At the r²SCAN+U level, CoFeO(PO4) (C2/c) shows a density of 4.24 g/cm³ and an energy above competing phases of 15 meV/atom. At the r²SCAN+U level, Fe2OF4 (Ima2) shows a density of 3.46 g/cm³ and an energy above competing phases of 111 meV/atom. At the r2SCAN meta-GGA level, Pt5InAs (P4/mmm) shows a density of 16.84 g/cm³, an energy above competing phases of -9 meV/atom, a cohesive energy of 5.21 eV/atom and a states at Fermi level of 0.14 per eV per atom. At the r2SCAN meta-GGA level, KNi3CoO8 (R-3m) (spin polarisation off) shows a density of 3.86 g/cm³ and a cohesive energy of 4.47 eV/atom. At the r²SCAN+U+rVV10 level, TlMnCl4 (R-3) shows a density of 4.23 g/cm³. According to vdW-DF-cx, Ag3PSe4 (I-4) has a density of 6.56 g/cm³ and an energy above competing phases of 74 meV/atom. According to r²SCAN+rVV10, TiCr2C2Cl2 (P-3m1) has a density of 4.28 g/cm³, an energy above competing phases of 18 meV/atom and a cohesive energy of 5.25 eV/atom. According to r2SCAN meta-GGA, LiAgVO4 (I2_12_12_1) has a density of 4.72 g/cm³ and a cohesive energy of 4.72 eV/atom. According to r2SCAN meta-GGA, KRhSn (P2_13) has a density of 4.90 g/cm³, a cohesive energy of 3.28 eV/atom and a states at Fermi level of 0.384 per eV per atom. According to GGA-PBE, NdIr2 (Fd-3m) has a density of 15.43 g/cm³, an energy above competing phases of -120 meV/atom and a states at Fermi level of 0.47 per eV per atom. According to r2SCAN meta-GGA, MnFeNiAs (Cmcm) has a density of 7.54 g/cm³, a cohesive energy of 4.09 eV/atom and a states at Fermi level of 0.428 per eV per atom. According to r²SCAN+rVV10, hafnium oxysulfide (R-3m) has a density of 7.61 g/cm³, an energy above competing phases of 70 meV/atom and a cohesive energy of 6.99 eV/atom. At the r2SCAN meta-GGA level, HfZr3O8 (I-42m) shows a density of 7.14 g/cm³, an energy above competing phases of 30 meV/atom and a cohesive energy of 7.57 eV/atom. At the r2SCAN meta-GGA level, Zr3AuN (Pm-3m) shows a density of 9.16 g/cm³, a cohesive energy of 6.13 eV/atom and a states at Fermi level of 0.56 per eV per atom. At the r2SCAN meta-GGA level, rubidium aluminum molybdate (P-3m1) shows a density of 3.58 g/cm³, an energy above competing phases of -19 meV/atom and a cohesive energy of 5.64 eV/atom. At the r2SCAN meta-GGA level, TaNb3B4 (Pmm2) shows a density of 9.18 g/cm³, an energy above competing phases of -1 meV/atom, a cohesive energy of 7.36 eV/atom and a states at Fermi level of 0.22 per eV per atom. At the r2SCAN meta-GGA level, RbMn2I5 (C2) shows a density of 3.97 g/cm³ and a cohesive energy of 2.70 eV/atom. At the r2SCAN meta-GGA level, ScMgGe (P4/nmm) shows a density of 3.98 g/cm³, an energy above competing phases of 93 meV/atom, a cohesive energy of 3.76 eV/atom and a states at Fermi level of 0.50 per eV per atom. At the r²SCAN+U level, Na2NiAlO4 (P2/m) shows a density of 4.22 g/cm³ and an energy above competing phases of 25 meV/atom. At the r²SCAN+rVV10 level, CaIn2Te4 (I422) shows a density of 5.49 g/cm³, an energy above competing phases of 60 meV/atom and a cohesive energy of 3.29 eV/atom. According to r2SCAN meta-GGA, CaB4O7 (Pnma) has a density of 3.35 g/cm³, an energy above competing phases of 17 meV/atom and a cohesive energy of 6.68 eV/atom. According to GGA-PBE, CsRb3F4 (Pm-3m) has a density of 3.85 g/cm³, an energy above competing phases of 11 meV/atom and a cohesive energy of 3.59 eV/atom. According to GGA-PBE, Nb3Fe (Pm-3n) has a density of 8.46 g/cm³, an energy above competing phases of 40 meV/atom, a cohesive energy of 6.49 eV/atom and a states at Fermi level of 0.90 per eV per atom. At the r2SCAN meta-GGA level, ReO(CN) (P3m1) shows a density of 7.36 g/cm³, an energy above competing phases of 584 meV/atom, a cohesive energy of 5.75 eV/atom and a states at Fermi level of 0.49 per eV per atom. At the r²SCAN+U level, BaFe4O7 (P1) shows a density of 4.96 g/cm³. According to GGA-PBE, Np2O2Te (I4/mmm) has a density of 10.74 g/cm³, an energy above competing phases of -67 meV/atom, a cohesive energy of 6.03 eV/atom and a states at Fermi level of 2.01 per eV per atom. At the r2SCAN meta-GGA level, Rb2BaHfGe2O8 (P-3m1) shows a density of 5.79 g/cm³ and a cohesive energy of 5.37 eV/atom. According to r2SCAN meta-GGA, Ru3Ga2Al (P4/mmm) has a density of 9.70 g/cm³, an energy above competing phases of 0 meV/atom, a cohesive energy of 5.15 eV/atom and a states at Fermi level of 0.83 per eV per atom. At the GGA-PBE level, Tl3TaS4 (R3c) shows a density of 5.25 g/cm³, an energy above competing phases of -74 meV/atom and a cohesive energy of 4.01 eV/atom. At the r²SCAN+rVV10 level, CaSi5P5F2 (R3m) shows a density of 2.50 g/cm³, an energy above competing phases of 34 meV/atom and a cohesive energy of 4.61 eV/atom. At the r2SCAN meta-GGA level, GaSi8P (R3m) shows a density of 2.68 g/cm³, an energy above competing phases of 14 meV/atom and a cohesive energy of 4.45 eV/atom. According to r2SCAN meta-GGA, Mn4Co8Sb3As (Pm-3m) has a density of 9.07 g/cm³, an energy above competing phases of 22 meV/atom, a cohesive energy of 3.99 eV/atom and a states at Fermi level of 0.21 per eV per atom.